Calculations on an ordered monolayer of the amine C18H39N (R-NH2 → RNH2*, R = octadecyl) on bare Cu(100) (4.51 molecules per nm², 2 per cell) with r2SCAN+rVV10 on rev-vdW-DF2 geometries (remark: not checked against measurements) yield a per-molecule reaction energy ΔEr (from the uncoated surface and gaseous reactant, ΔEr < 0 favorable) of -2.25 eV and a substrate work function before coating of 4.65 eV. Calculations on an ordered monolayer of the thiol C6H5F9S (R-SH → RS* + H*, R = 1H,1H,2H,2H-perfluorohexyl, H* on a surface anion) on bare monoclinic HfO2(-111) substrate (3.44 molecules per nm², 3 per cell) with rev-vdW-DF2 (remark: not checked against measurements; protons moved, so the layer isn't quite the equation's product) yield a per-molecule reaction energy ΔEr (from the uncoated surface and gaseous reactant, ΔEr < 0 favorable) of -1.74 eV and a reaction energy per unit area relative to the uncoated surface and gas-phase molecules (negative = favorable) of -6.0 eV/nm². With rev-vdW-DF2, we obtain for an ordered monolayer of the phosphonic acid C6H7O3P (R-PO(OH)2 → RPO3H* + ½ H2, R = phenyl) on clean Ru(0001) (4.54 molecules per nm², 2 per cell) (remark: not checked against measurements) a per-molecule reaction energy ΔEr (from the uncoated surface and gaseous reactant, ΔEr < 0 favorable) of -2.42 eV, a reaction energy per unit area relative to the uncoated surface and gas-phase molecules (negative = favorable) of -11.0 eV/nm² and a substrate work function before coating of 5.34 eV.